First-principles data

| Crystal | Space group | Case | Functional | κ_C/(κ_P + κ_C) at 300 K (phonon BTE, ML potential) [%] | Four-phonon scattering rate normalized to the total rate for heat-carrying phonons at 300 K (BTE with MLP force constants) [%] | Λ_50 at 300 K (phonon BTE, MLIP) [nm] | a-axis lattice thermal conductivity at 300 K (BTE, machine-learned potential) [W m⁻¹ K⁻¹] | κ_ph,b (300 K, MLIP + BTE) [W m⁻¹ K⁻¹] | κ_ph ∥ c (300 K, BTE, ML potential) [W m⁻¹ K⁻¹] |
|---|---|---|---|---|---|---|---|---|---|
| CsCdAsTe3 | Pmn21 | temperature: 300 | Boltzmann equation in PET-MAD, on a structure that the potential relaxed and DFT didn't | 25.59 | 11.8 | 23.2 | 0.37 | 0.35 | 0.39 |